First-principles data

crystal & system & expt. & theory & calculated smallest valence-to-conduction band gap at the same k-point [eV] \\
\hline
orthorhombic barium fluoride (001) surface & 8.0 Å thin film & bulk BaF2 (fluorite, Fm-3m): smallest direct gap = 11.0 eV (single crystal, Γ15-Γ1 interband transition, above exciton peak, reflection spectra) & DFT-PBE & 6.059 \\